At the r²SCAN + Boltzmann transport with a constant mean free path level, Hf5Sn3 (space group P6_3/mcm) (crystal structure from r2SCAN) (remark: this method missed its lab check; the bands' parts of the mean Hall coefficient nearly cancel, so unequal scattering could change even its sign) shows a low-field ordinary Hall constant at 295 K for a field applied along the a direction (positive if hole-like) of -2.34 ×10⁻¹⁰ m³/C, a normal Hall coefficient at 295 K in a weak magnetic field parallel to c (negative for n-type conduction) of 7.78 ×10⁻¹⁰ m³/C and an orientationally averaged weak-field ordinary Hall coefficient at 295 K of 1.03 ×10⁻¹⁰ m³/C.
According to HSE06 + Boltzmann transport with a constant relaxation time, orthorhombic copper(II) selenide (relaxed using the r2SCAN functional, a the shortest axis and c the longest) (remark: the same calculation in r2SCAN missed its lab check on Hall coefficients for a constant mean free path; a component's sign depends on the scattering that is assumed; so anisotropic that a polycrystal's value can lie far from the mean) has a low-field ordinary Hall constant at 295 K for a field applied along the a direction (positive if hole-like) of 0.141 ×10⁻¹⁰ m³/C, a 295 K ordinary Hall coeff. (low field, B along b, − for electrons, + for holes) of 6.18 ×10⁻¹⁰ m³/C, a normal Hall coefficient at 295 K in a weak magnetic field parallel to c (negative for n-type conduction) of 7.39 ×10⁻¹⁰ m³/C and an orientationally averaged weak-field ordinary Hall coefficient at 295 K of 4.57 ×10⁻¹⁰ m³/C.